Simulation summary

## Pt7Ag (No. 225)
DFT-r2SCAN results
interband ε2 (3 eV): 11
interband ε2 (5 eV): 4.5

## Sc2MgHf2 (No. 164)
DFT-r2SCAN results
interband ε2 (3 eV): 11
interband ε2 (5 eV): 5.8